When Ni1 O4 Tl2 [Ima2, orthorhombic] is calculated with r2SCAN+U shifted to the HSE06 gap, the refractive index at 589 nm (along a) is 2.59, the refractive index at 589 nm (along b) is 2.60 and the refractive index at 589 nm (along c) is 2.57.

When Mo2 O15 P4 [P21/c, monoclinic] is calculated with r2SCAN+U shifted to the HSE06 gap, the refractive index at 589 nm (along a) is 1.72, the refractive index at 589 nm (perpendicular to the ab plane) is 1.80 and the refractive index at 589 nm (along b) is 1.83.

We ran r2SCAN shifted to the HSE06 gap on Ag3 La1 P2 S8 [C2/c, monoclinic] and found that its refractive index at 589 nm (at 19° from a) is 2.44, its refractive index at 589 nm (at 14° from c) is 2.50 and its refractive index at 589 nm (along b) is 2.51.

We ran r2SCAN shifted to the HSE06 gap + SOC on Hg1 I4 Pb2 [R-3m, rhombohedral] and found that its refractive index at 589 nm (across c) is 3.05 and its refractive index at 589 nm (along c) is 3.03.

We ran r2SCAN shifted to the HSE06 gap on EuHfO3 [Imma] and found that its refractive index at 589 nm (along a) is 2.28, its refractive index at 589 nm (along b) is 2.27 and its refractive index at 589 nm (along c) is 2.32.

We ran r2SCAN+U+rVV10 shifted to the HSE06 gap on Cl6 Na1 W1 [C2/c, monoclinic] and found that its refractive index at 589 nm (along b) is 2.35, its refractive index at 589 nm (at 10° from c) is 2.39 and its refractive index at 589 nm (nearly perpendicular to the bc plane) is 2.61.

When Bi1 Mg2 Mn1 O6 [R3, rhombohedral] is calculated with r2SCAN+U shifted to the HSE06 gap, the refractive index at 589 nm (across c) is 2.91 and the refractive index at 589 nm (along c) is 3.00.

When Pt1 Sb1 Si1 [Pbca, orthorhombic] is calculated with r2SCAN shifted to the HSE06 gap, the refractive index at 589 nm (along a) is 4.82, the refractive index at 589 nm (along b) is 5.02 and the refractive index at 589 nm (along c) is 5.98.